Within DFT-HSE06, a Ti dopant on an Y site (site 2 of 2) in CaY₂ZrP₄ (space group P2/m) (site fraction 1/8) is found to have a density of states within about 0.4 eV of the Fermi level of 0.111 states/eV per atom.